## Ge dangling bond back-bonded to three O atoms near the GeO2/Ge(001) interface, 3.7 Å into the amorphous GeO2 from interface 2, total charge 0, reaction: Ge-H + HCl → Ge-Cl + H2
RPBE results
remark: one path at one site in one model; an end point may not be fully relaxed; the reactants have a lower arrangement; not checked against measurements
energy of the initial state relative to the neutral passivated site alone and HCl in the gas: 0.43 eV

## amorphous phase of In-Ga-Zn-O with 2:1:2 cation stoichiometry, O atom (bonded to 2 In and 2 Zn; 3.37 Å from the defect) at an O vacancy holding one H (charge -1; as H on metal; the missing O was bonded to 3 In and 1 Zn; nearest metals In at 1.8 Å, In at 2.2 Å, Zn at 2.2 Å, In at 2.3 Å and Zn at 3.7 Å)
DFT (r2SCAN) results
remark: not checked against measurements; a learned potential made the glass; it may ionize in a larger cell; metals trap two of the electrons, and in HSE06 such forms are almost never as stable as charge +1; without the cell's charged background, about 0.2 eV higher per unit of positive charge; with the core hole its sign may differ
initial-state O 1s binding-energy shift (relative to its element's mean in the defect-free film): 0.01 eV
initial-state O 1s binding-energy shift (relative to the same atom without the defect): -0.22 eV

## hexagonal cobalt (30-32) in #194, non-reconstructed, misoriented from (10-11), terraces capped by a narrowly spaced plane pair, second most energetically favorable edge termination at the PBEsol level, its lowest-coordination site being Co with 6 nearest neighbors
r2SCAN+rVV10 on rescaled PBEsol geometries results
remark: not checked against measurements
work function: 4.6 eV
lab value: Co (hcp, P63/mmc): work function 5 eV

## amorphous oxide of In and Ga in the atomic ratio 1:5, Ga atom (bonded to 5 O at 1.88 to 2.02 Å) (the higher in coupling of 2 such), non-defective cell, melt-quench realization 8
DFT (r2SCAN) results
remark: such values missed their lab check; a learned potential made the glass
quadrupole coupling C_Q of ⁷¹Ga: 16.3 MHz
field-gradient asymmetry η: 0.43

## amorphous oxide of In and Zn in the atomic ratio 1:1, O atom (neighbours Zn at 1.90 Å (which has 4 O), Zn at 1.95 Å (4 O), Zn at 1.99 Å (4 O), In at 2.25 Å (5 O); 2.86 Å from the defect) at interstitial H (charge -1; as H on metal; nearest metals In at 1.8 Å, In at 2.7 Å, Zn at 2.9 Å, In at 2.9 Å and Zn at 3.5 Å)
LAK on r2SCAN geometries results
remark: such values missed their lab check; a learned potential made the glass; the structure isn't a minimum in HSE06; usually not the lowest form at this charge
quadrupole coupling C_Q of ¹⁷O: -2.47 MHz
field-gradient asymmetry η: 0.67

## clean Ge(001)-2×1, reaction SiH2I2(g) → SiH2I* + I* (dissociative adsorption; the two halves go to facing atoms of two dimer rows) at whichever two nearby dimer atoms give the lowest path (bare Ge and bare Ge), 2.56 nm² cell
HSE06-D3(BJ)//r2SCAN+rVV10 results
remark: not checked against measurements
adsorption energy before reaction (negative if bound): -1.02 eV
reaction energy (from the separated reactants to the product): -2.27 eV
reaction energy (from the separated reactants to the product, at the best site found): -2.61 eV

## zinc-blende cadmium sulfide in #216, vanadium replacing cadmium
hybrid DFT (HSE06) results
remark: this method missed its lab check on levels
emission width at 300 K (hole capture at charge 0): 0.42 eV

## fully OH-capped 4H-SiC(0001) surface, one OH per topmost Si, ordered monolayer of the aminosilane C16H34F3NSi (O-H* + R-SiMe2(NMe2) → O-SiMe2R* + HNMe2, R = 12,12,12-trifluorododecyl), 2.44 molecules/nm², 1 per cell
BEEF-vdW on rev-vdW-DF2 geometries results
remark: this kind of calculation missed its lab check; on the hexagonally stacked one of this polytype's two terraces; such changes were mostly too negative; the uncoated slab has two close forms, which differ in work function
change in work function on coating (the step in the vacuum level, with no band bending): 0.50 eV

## amorphous phase of In-Ga-Zn-O with 4:1:1 cation stoichiometry, O atom (bonded to 4 In; 3.81 Å from the defect) (the higher in coupling of 2 such) at an O vacancy holding one H (charge -1; as H on metal; the missing O was bonded to 1 In and 2 Ga; nearest metals Ga at 1.6 Å, In at 1.7 Å, Ga at 2.1 Å, In at 3.5 Å and In at 3.6 Å)
HSE06 on r2SCAN geometries results
remark: such values missed their lab check; a learned potential made the glass; it may ionize in a larger cell; metals trap two of the electrons, and in HSE06 such forms are almost never as stable as charge +1
quadrupole coupling C_Q of ¹⁷O: 2.30 MHz

## (110) facet of CuCl, ligand transfer Cl* + Ga(CH3)3 → CH3* + GaCl(CH3)2, which hands CH3 to a top Cu atom (originally bonded to 3 Cl), surface area of 1.60 nm² per cell
HSE06-D3(BJ)//r2SCAN+rVV10 results
remark: not checked against measurements; the whole slab distorted, so it may not be the real surface
adsorption energy before reaction (negative if bound): -0.68 eV
reaction energy (from the separated reactants to the separated products, in the surface's lowest form found): 0.21 eV

## wurtzite GaN in P63mc, Cd on Ga's site next to Mn on Ga's site, in its lowest form at each charge
hybrid DFT (HSE06) results
remark: not checked against measurements
transition level above the valence band top at a hydrostatic volume change of -1.5% (+1/0): 0.904 eV
transition level above the valence band top at a hydrostatic volume change of +1.5% (+1/0): 0.871 eV
transition level above the valence band top at -2% biaxial strain in the (001) plane (+1/0): 0.947 eV
transition level above the valence band top at +2% biaxial strain in the (001) plane (+1/0): 0.698 eV
transition level above the valence band top at -1% strain under uniaxial stress along [100] in the most favourable orientation (+1/0): 0.830 eV
transition level above the valence band top at +1% strain under uniaxial stress along [100] in the most favourable orientation (+1/0): 0.805 eV

## ZrN in Fm-3m, Br trapped at a vacancy of N, Br next to 6 Zr and 12 N, including the vacancy's formation, Br taken from Br2 gas, removed N referred to the pure element
r2SCAN+rVV10 on rescaled r2SCAN geometries results
remark: not checked against measurements
solution energy (without zero-point energy): 6.37 eV
solution energy (with zero-point energy from r2SCAN): 6.41 eV

## gas-phase dissociative ionization e⁻ + Ru(CO)(tBu-dad) → Ru(tBu-dad)⁺ + CO + 2 e⁻, tBu-dad: 1,4-di-tert-butyl-1,4-diazabutadiene
PBE0-D3(BJ)//ωB97X-D3(BJ) results
remark: not checked against measurements; a ground state's spin is unsure
thermochemical threshold energy at 0 K: 7.68 eV

## the reaction Hf(CH3O)(MeCp)2(NH)* + H* → Hf(MeCp)2(NH)* + CH3OH* on Hf/N-terminated HfN(100)
harmonic transition-state theory on rev-vdW-DF2 results
remark: this method missed its lab check on barriers; an adsorbate's ring lies on the surface, and has nearly left its metal; a much lower path may exist; only an estimate, as no saddle converged
log10 of the backward rate constant in s⁻¹ (300 °C, per site at unit coverages): -2.6

## uncharged aqueous species [Ru(C5H7O2)(OH)(H2O)3], octahedral, singlet, ligand bound by 2 carbonyl O; ligand, in any protonation state: acetylacetonate
ωB97M-V/SMD//B3LYP-D4 with no outer waters results
lowest Wiberg bond order from Ru to the ligand's carbonyl O: 0.40
highest Wiberg bond order from Ru to the ligand's carbonyl O: 0.41
Wiberg bond order from Ru to hydroxide: 0.45
lowest Wiberg bond order from Ru to water: 0.22
highest Wiberg bond order from Ru to water: 0.23

## cubic ruthenium monosilicide in #221, platinum replacing silicon (Pt_Si)
RPBE on r2SCAN geometries results
remark: not checked against measurements
solution energy (against bulk Pt and bulk Si): 2.18 eV

## pristine (-111) facet of m-ZrO2, O atom (in CH3O; bonded to C, and to 2 Zr of the surface) of reacted SiMe3(OMe) (split into C3H9Si (on O) and CH3O (on Zr)), surface concentration Γ = 0.75 nm⁻²
r2SCAN+rVV10 results
remark: other products may be lower
bond length O-C: 1.41 Å
shortest bond length O-Zr (to the surface): 2.14 Å
longest bond length O-Zr (to the surface): 2.44 Å
height above the adsorbate-free surface's top heavy atom: 0.2 Å

## amorphous Ga-Zn oxide (Ga:Zn = 2:1), O atom (bonded to 3 Ga and 1 Zn; 2.58 Å from the defect) at an O vacancy holding one H (charge +1; as H on metal; the missing O was bonded to 3 Ga; nearest metals Ga at 1.7 Å, Ga at 2.1 Å, Ga at 3.0 Å, Ga at 3.0 Å and Zn at 3.1 Å)
DFT (r2SCAN) results
remark: not checked against measurements; a learned potential made the glass; without the cell's charged background, about 0.2 eV higher per unit of positive charge; with the core hole its sign may differ
initial-state O 1s binding-energy shift (relative to its element's mean in the defect-free film): 0.24 eV
initial-state O 1s binding-energy shift (relative to the same atom without the defect): 0.12 eV

## cubic yttrium oxide in #206, defect pair of hafnium replacing yttrium and the hydrogen interstitial (Hf_Y–H_i), charge +1, spin 1/2, on the Y site with 6 O at a mean 2.28 Å, about C1 symmetry, nucleus: O with 4 Y at 2.26 to 2.33 Å and 1 H at 2.42 Å, 2.42 Å from the atom with the most spin
hybrid DFT (HSE06) results
remark: this charge is never the stable one
net p spin on the atom (in its PAW sphere): 0.072 electrons

## cubic carbon in #227, gallium at a substitutional site (Ga_C), charge 0, spin 1/2, about C3v symmetry, nucleus: C with 4 C at 1.53 to 1.55 Å, 2.34 Å from the atom with the most spin, mean of 3 alike
PBEsol on HSE06 geometries results
isotropic ¹³C hyperfine coupling a: 14.1 MHz
axial ¹³C hyperfine coupling b (A∥ = a + 2b): 4.87 MHz
net spin on the atom (in its Voronoi cell): 0.035 electrons

## Mo(110) with no preadsorbed species, band of the bend of CH bonded to two C and Ru (mixed with the C-C stretch of CH bonded to two C and Ru; the 4th highest in wavenumber of 6 such; 2 modes per cell) at the reacting site after the step RuCp2 → Ru(C5H5)* + C5H5*, in-plane cell area of 1.1 nm²
DFT (PBEsol) results
remark: not checked against measurements; the product may have lower forms
infrared intensity (per cell, field normal to the surface): 0.0 km/mol

## α-Al2O3 in R-3c, Mg on Al's site next to N on O's site, charge +3, C1 symmetry, local vibrational mode: the highest of 2
DFT (r2SCAN) results
remark: its lab check passed, but had no case like this
harmonic wavenumber: 1122 cm-1
harmonic wavenumber (¹⁵N in place of ¹⁴N at the defect's N): 1098 cm-1

## amorphous oxide of In and Zn in the atomic ratio 2:1, O atom (neighbours In at 2.13 Å (which has 6 O), In at 2.13 Å (4 O), In at 2.17 Å (5 O), In at 2.39 Å (6 O); 2.36 Å from the defect) at an O vacancy (charge 0; the missing O was bonded to 3 In; nearest metals In at 1.6 Å, In at 2.0 Å, In at 2.1 Å, Zn at 3.6 Å and Zn at 3.6 Å)
HSE06 on r2SCAN geometries results
remark: such values missed their lab check; a learned potential made the glass
quadrupole coupling C_Q of ¹⁷O: 3.35 MHz
field-gradient asymmetry η: 0.81

## cubic iridium (210) in #225, step-terminated 15.5 Å slab, 4.71 Å by 7.19 Å surface mesh at 77°, Ir site 0.69 Å under the top atom
DFT (r2SCAN) results
Bader charge: -0.05 e
shortest Ir-Ir distance: 2.633 Å